DFT results

When rhombohedral InSbF$_{6}$ [#148] is calculated with SevenNet-l3i5 (machine-learned potential), the heat of formation is -2.30 eV atom⁻¹.
When Ti2Ge [I4/mcm] is calculated with HSEsol, the mean atomic volume is 15.6 A^3/atom.
When TlTaO4 [P2/c] is calculated with SevenNet-l3i5+D3(BJ) (machine-learned potential), the modulus of rigidity (Hill average) is 45.64 GPa, the aggregate Young's modulus Y (VRH) is 123.8 GPa, the Poisson's ratio from the Hill-averaged bulk and shear moduli is 0.357, the polycrystalline longitudinal sound velocity is 4.627 km/s, the shear sound speed (polycrystalline) is 2.185 km/s and the Debye temperature from elastic wave velocities is 311.2 K.
When BaLaNO [R3m] (-0.8% biaxial strain in the (0001) plane) is calculated with r2SCAN meta-GGA, the CBM effective mass is 0.63 m₀.
We ran r2SCAN meta-GGA on monoclinic LaWO$_{4}$ [#15] and found that its mean W-site bond distance (CN = 4) is 1.912 Å.
We ran HSE06+D3 on triclinic C$_{16}$H$_{4}$F$_{6}$As$_{2}$S$_{2}$ [#2] and found that its mean atomic volume is 13.0 A^3/atom.
We ran r2SCAN meta-GGA on orthorhombic NbMoO$_{5}$ [#51] and found that its heat of formation is -2.38 eV atom⁻¹.
When monoclinic Co$_{2}$BiAsS$_{2}$ [#4] (using the Ir$_{2}$BiAsS$_{2}$ cell parameters) is calculated with HSE06 hybrid DFT, the theoretical minimum vertical band gap is 1.476 eV and the directionally averaged hole effective mass (harmonic mean) is 0.380 m₀.
We ran HSE06+BSE on rhombohedral KBa$_{2}$O$_{6}$I [#148] and found that its binding energy of the first direct exciton is 1.485 eV and its n$_{BSE}$(589 nm) is 1.930.
When ZrHfSnTe6 [#156] is calculated with BEEF-vdW, the elastic stiffness constant C$_{33}$ is 16.24 GPa, the elastic stiffness constant C$_{44}$ is 5.06 GPa and the Poisson's ratio from the Hill-averaged bulk and shear moduli is 0.239.
We ran DFT-LDA on tetragonal Rh$_{2}$CoAl$_{3}$ [#123] and found that its density of states within about 0.2 eV of the Fermi energy is 0.338 states/eV per atom and its maximum local spin moment is 0.000 μB.
We ran r2SCAN meta-GGA on orthorhombic HfTi$_{2}$Ga$_{4}$ [#71] and found that its heat of formation is -0.46 eV atom⁻¹.